Formula, Symmetry, Method, Result
SrLaBi, I4/mmm, r²SCAN, cell volume per atom 37 Å³ per atom
ZrNi₃Zn₉, #12, r²SCAN, volumetric mass density 8.06 g/cm^3; E_hull (compound itself excluded from the hull) 5 meV/atom; cohesive energy 2.79 eV per atom; Fermi-level density of states 0.368 per eV per atom
ScZr₂N₃, #164, r²SCAN, "electrical resistivity of a square nanowire 8 nm wide at 300 K (r2SCAN, with any SOC correction) 25.5 μΩ-cm; Drude relaxation time at 300 K (r2SCAN, with any spin-orbit correction) 6.6 fs; ρph(77 K) from Ziman's formula (r2SCAN, with any SOC correction) 1.28 μΩ-cm; unscreened free-carrier plasma energy (r2SCAN meta-GGA, any SOC correction included) 6.61 eV; (1/ρ)(dρ/dT) of the phonon-limited resistivity at 300 K in r2SCAN with any SOC correction 0.446 % per K; electrical resistivity anisotropy ratio (max/min) 1.37"
Tl2PbO4, Pnma, r²SCAN, E_form -0.9 eV per atom
ilmenite-type NaNbO3, R-3, a fit to the RPA's screening (on r2SCAN's bands), reciprocal screening length 1.36 Å⁻¹
Mn3Cr(PO4)4, P1, r2SCAN+U, E_form -2.4 eV per atom
tetragonal dimanganese boride, -, r²SCAN, shear modulus of elasticity 175 GPa; elastic modulus 414 GPa
MgBeGe₂P₄, #82, HSE, magnetic moment 0.0 μ_B/atom
Nb₂Se, #129, r²SCAN, "relative spread of the superconducting gap over the Fermi surface (r2SCAN, with any SOC correction) 66 %; London magnetic penetration depth of the defect-free crystal (r2SCAN plus any SOC correction) 94 nm; coherence length ξ of the defect-free superconductor 32.3 nm; λ⟨ω²⟩ (r2SCAN, with any SOC correction) 235 meV²; r2SCAN logarithmically averaged phonon energy ħω_log, with the spin-orbit coupling correction if any 12.0 meV"
perrierite-type Sr₄Ti₅Si₄O₂₂, #12, r2SCANh, calculated Eg 3.3 eV
niobium oxide arsenate, #15, r2SCAN+rVV10, volumetric mass density 5.52 g/cm^3; E_hull (compound itself excluded from the hull) 45 meV/atom; cohesive energy 5.55 eV per atom
ordered InSb₀.₂₅P₀.₇₅, #38, r2SCAN+rVV10, shear modulus of elasticity 30 GPa; elastic modulus 77 GPa